Simulation summary

crystal	system	theory	remark	result
a-InGaZnO<sub>4</sub> cooled at a rate of 270 × 10¹² K/s	O atom (bonded to 1 In, 1 Ga and 1 Zn at 1.87 to 2.05 Å), quenched structure 7, no defects	LAK on r²SCAN geometries	such values missed their lab check; a learned potential made the glass	NQCC C_Q for ¹⁷O 5.10 MHz
(101)-oriented alpha-cristobalite SiO<sub>2</sub> with 4.9 surface NH<sub>2</sub> sites per nm²	band of the antisymmetric C-H stretch of CH3 bonded to Si (6 modes per cell) at the reacting site after the step N-H* + SiMe3(NMe2) → N-SiMe3* + HNMe2, 1.6 nm² supercell	r²SCAN+rVV10	not checked against measurements; one of several forms of this termination; the product may have lower forms	infrared intensity per cell for polarization perpendicular to the surface 23 km/mol